Simulation summary

[HSE06 on r2SCAN+rVV10 geometries] GaN in the flat-layer P6_3/mmc-type hexagonal structure (planarity imposed), 33.3% of cation sites occupied by Y, film constrained in plane to the (0001) net of the wurtzite phase, equibiaxial strain +2%, alloy modeled by one Ga32Y16N48 SQS (remark: not checked against measurements): VBM relative to the wurtzite film's VBM (anion-aligned) = 0.49 eV, anion-aligned CBM shift from the wurtzite film = 0.12 eV
[ωB97M-V//ωB97X-D3(BJ)] ReO3Br⁻(g) → ReO3(g) + Br⁻(g) (remark: not checked against measurements): E_diss at 0 K = 2.30 eV
[r2SCAN+rVV10//rev-vdW-DF2] reaction cyclo[CCCHCHCH]* → CCHCHCHC* on Si/Ti-terminated C54-TiSi2(131) (axes a < b < c) (remark: the same calculation in rev-vdW-DF2 missed its lab check): barrier height from the adsorbed reactant to the transition state = 1.65 eV
[rev-vdW-DF2] reaction Ir(EtCp)(cod)* → Ir(cyclo[C(CHCH3)CHCHCHCH])(cod)* + H* on Ir(111) precovered with 7.4 O per nm², 1.61 nm² cell, cod: 1,5-cyclooctadiene: C-H bond length in the transition state (breaking bond) = 1.74 Å, magnitude of the imaginary vibrational wavenumber at the saddle point, slab kept rigid = 612 cm-1, net Bader charge of the adsorbate at the transition state = 0.64 e, ZPE correction to the forward barrier = -0.16 eV